Simulation summary

Calculations on Hf at the Mo(001)/TiN(001) coincidence interface (solute coverage 1 atom per 0.79 nm², 8:9 coincidence cell, 45° rotation, TiN strained -0.7% and -0.7%) with GGA-PBEsol (remark: the same calculation in r2SCAN missed its lab check; an idealized interface, with no sites tried inside the TiN) yield a Rice-Wang change in the work of separation per solute atom (negative if embrittling) (solute on the TiN fracture surface) of 4.67 eV.